{"compound": "cadmium selenide", "system": "2D sheet", "method": "DFT (LDA)", "remark": "doubtful", "electron affinity [eV]": 4.10}
{"compound": "titanium dioxide", "system": "2D sheet", "method": "DFT (LDA)", "electron affinity [eV]": 5.84}
{"compound": "antimony telluride", "system": "2D sheet, biaxial strain ε∥ = +1%", "method": "HSE06@PBE", "electron affinity [eV]": 4.09}
{"compound": "NiIBr", "system": "2D sheet, biaxial strain ε∥ = +1%", "method": "DFT-r2SCAN", "remark": "doubtful", "electron affinity [eV]": 4.33}
{"compound": "ZrNBr", "system": "sheet, -1% biaxial strain in its plane", "method": "DFT (LDA)", "electron affinity [eV]": 4.94}
{"compound": "hafnium tin sulfide (HfSn₃S₈)", "system": "2D sheet, biaxial strain ε∥ = -1%", "method": "HSE06@PBE", "electron affinity [eV]": 5.46}
{"compound": "thallium gallium diselenide", "system": "2D sheet", "method": "DFT-PBEsol", "remark": "doubtful", "electron affinity [eV]": 4.39}
{"compound": "MoSeTe", "system": "2D sheet, biaxial strain ε∥ = +0.75%", "method": "DFT (LDA)", "remark": "doubtful", "electron affinity [eV]": 5.05}
{"compound": "germanium monosulfide", "system": "2D sheet, biaxial strain ε∥ = +0.5%", "method": "DFT-PBE", "electron affinity [eV]": 3.33}
{"compound": "Sb₂STe₂", "system": "2D sheet, biaxial strain ε∥ = +1.5%", "method": "HSE06@PBE", "remark": "doubtful: the k-points may have missed a band edge, or a crossing of bands", "electron affinity [eV]": 4.73}
{"compound": "As₂Sb₂S₃Te₂Se", "system": "2D sheet", "method": "AM05", "remark": "doubtful", "electron affinity [eV]": 4.12}
{"compound": "GeO", "system": "sheet", "method": "DFT-PBE", "electron affinity [eV]": 3.37}
{"compound": "Bi₂InSbTe₆", "system": "2D sheet", "method": "DFT-PBEsol", "remark": "doubtful", "electron affinity [eV]": 4.56}
{"compound": "lead(II) oxide", "system": "2D sheet", "method": "DFT-r2SCAN", "electron affinity [eV]": 1.73}
{"compound": "MoSSe", "system": "2D sheet, +1.6% in-plane uniaxial strain perpendicular to the shortest lattice vector", "method": "HSE06@PBE", "remark": "doubtful", "electron affinity [eV]": 3.95}
{"compound": "lead bismuth telluride (PbBi₂Te₄)", "system": "2D sheet", "method": "DFT-PBE", "electron affinity [eV]": 4.44}
{"compound": "Ge2SSe", "system": "sheet, on the lattice of Sn2SSe", "method": "rSCAN", "electron affinity [eV]": 3.79}
{"compound": "GeSb2STe3", "system": "sheet, +1.5% uniaxial strain in its plane, at right angles to a shortest lattice vector", "method": "DFT-PBEsol", "remark": "doubtful", "electron affinity [eV]": 4.56}
{"compound": "Bi₂As₄Se₆Te₃", "system": "2D sheet", "method": "RPBE", "electron affinity [eV]": 4.88}
{"compound": "BaBrI", "system": "2D sheet", "method": "PW91", "remark": "doubtful", "electron affinity [eV]": 2.51}
{"compound": "Mo₂SSe₃", "system": "2D sheet, biaxial strain ε∥ = +1.6%", "method": "DFT-r2SCAN", "remark": "doubtful", "electron affinity [eV]": 4.52}
{"compound": "hafnium diselenide", "system": "2D sheet, biaxial strain ε∥ = +0.8%", "method": "HSE06@PBE", "electron affinity [eV]": 4.57}
{"compound": "SnGeO₂", "system": "2D sheet, uniaxial strain εxx = -1.2%, x ∥ shortest lattice vector", "method": "DFT-PBEsol", "electron affinity [eV]": 2.58}
{"compound": "lead iodide", "system": "2D sheet", "method": "DFT (LDA)", "electron affinity [eV]": 4.33}